Computed values

When the (001) surface of Sn2Se3 in Pnma (14.3 Å film) is calculated with PBEsol, the specific surface energy is 0.12 J m⁻².